Computed values

TiGeSi [Fdd2], shear strain of +1.2% between the [100] and [001] directions
functional: DFT (LDA)
density of states within about 0.2 eV of the Fermi level: 0.353 states/eV per atom
energy relative to the unstrained cell: 0.729 meV/atom
shear stress: 1.368 GPa

AlBNP [Cm], +1% uniaxial strain along [001], other dimensions held
functional: DFT (PBEsol)
density of states within about 0.2 eV of the Fermi level: 0.130 states/eV per atom
energy relative to the unstrained cell: 0.943 meV/atom
uniaxial stress, positive in tension: 2.710 GPa